First-principles data

Compound  Theory  Remark  Result
decomposition of surface-bound CH$_{2}$CCHCH to surface-bound CHCHCCH and hydrogen adatom on Ru(10$\bar{1}$5)  rev-vdW-DF2  -  transition-state C–H bond length for the bond being broken 1.67 angstrom; modulus of the imaginary harmonic frequency of the transition structure on a rigid slab 682 cm-1; Bader charge on the adsorbate in the transition state (net) -0.95 e; ΔZPE‡ (forward) -0.16 eV
decomposition of surface-bound C$_{2}$H$_{5}$ to surface-bound CH$_{3}$CH and hydrogen adatom on Rh(111)  rev-vdW-DF2  -  transition-state C–H bond length for the bond being broken 1.58 angstrom; modulus of the imaginary harmonic frequency of the transition structure on a rigid slab 742 cm-1; Bader charge on the adsorbate in the transition state (net) -0.11 e; ΔZPE‡ (forward) -0.13 eV
surface step CCHCH$_{2}$CCCH$_{2}$CHC* + O* → CCHCH$_{2}$CCCHCHC* + OH* on the (211) face of iridium  rev-vdW-DF2  -  transition-state C–H bond length for the bond being broken 1.39 angstrom; H-O bond length in the transition state (forming bond) 1.24 angstrom; modulus of the imaginary harmonic frequency of the transition structure on a rigid slab 1421 cm-1; Bader charge on the adsorbate in the transition state (net) -1.56 e; ΔZPE‡ (forward) -0.14 eV
decomposition of surface-bound CH$_{3}$CH(CH$_{3}$)NC to surface-bound CH$_{3}$CH(CH$_{2}$)NC and hydrogen adatom on Ni(111)  rev-vdW-DF2  -  transition-state C–H bond length for the bond being broken 1.62 angstrom; modulus of the imaginary harmonic frequency of the transition structure on a rigid slab 839 cm-1; Bader charge on the adsorbate in the transition state (net) -0.45 e; ΔZPE‡ (forward) -0.20 eV
surface step CH$_{2}$C(O)CHCHCH* + O* → CH$_{2}$C(O)CHCCH* + OH* on the (110) face of molybdenum  rev-vdW-DF2  -  transition-state C–H bond length for the bond being broken 1.61 angstrom; H-O bond length in the transition state (forming bond) 1.30 angstrom; modulus of the imaginary harmonic frequency of the transition structure on a rigid slab 1603 cm-1; Bader charge on the adsorbate in the transition state (net) -2.79 e; ΔZPE‡ (forward) -0.16 eV
surface reaction CH$_{3}$(a) → CH$_{2}$(a) + H(a) on the Si termination of HfSi(210) (unit cell axes b < c < a)  rev-vdW-DF2  -  transition-state C–H bond length for the bond being broken 1.71 angstrom; modulus of the imaginary harmonic frequency of the transition structure on a rigid slab 1067 cm-1; Bader charge on the adsorbate in the transition state (net) -1.10 e; ΔZPE‡ (forward) -0.16 eV
CH$_{3}$CHCH$_{3}$* → CH$_{3}$CHCH$_{2}$* + H* on the Al-terminated Al$_{3}$Ti(110) surface  rev-vdW-DF2  -  transition-state C–H bond length for the bond being broken 1.58 angstrom; modulus of the imaginary harmonic frequency of the transition structure on a rigid slab 925 cm-1; Bader charge on the adsorbate in the transition state (net) -0.78 e; ΔZPE‡ (forward) -0.18 eV
reaction CoCp(CO)2* → Co(cyclo[CCHCHCHCH])(CO)2* + H* on Co(0001)  rev-vdW-DF2  a lower path, on which other bonds change too, may exist  transition-state C–H bond length for the bond being broken 1.59 angstrom; modulus of the imaginary harmonic frequency of the transition structure on a rigid slab 953 cm-1; Bader charge on the adsorbate in the transition state (net) -1.19 e; ΔZPE‡ (forward) -0.20 eV
dissociation of cyclo[CH$_{2}$CH$_{2}$CH$_{2}$CH$_{2}$CH$_{2}$CH$_{2}$CHCH]* into cyclo[CH$_{2}$CH$_{2}$CH$_{2}$CHCH$_{2}$CH$_{2}$CHCH]* and H* on the Si-terminated PtSi(011) surface (axes b < a < c)  rev-vdW-DF2  -  transition-state C–H bond length for the bond being broken 1.87 angstrom; modulus of the imaginary harmonic frequency of the transition structure on a rigid slab 443 cm-1; Bader charge on the adsorbate in the transition state (net) -1.00 e; ΔZPE‡ (forward) -0.21 eV
the reaction CH3N(CH3)CH2CN(CH2)CH3* → CH3N(CH3)CH2CN(CH)CH3* + H* on Al/Co-terminated CoAl(110)  rev-vdW-DF2  -  transition-state C–H bond length for the bond being broken 1.59 angstrom; modulus of the imaginary harmonic frequency of the transition structure on a rigid slab 769 cm-1; Bader charge on the adsorbate in the transition state (net) -0.97 e; ΔZPE‡ (forward) -0.14 eV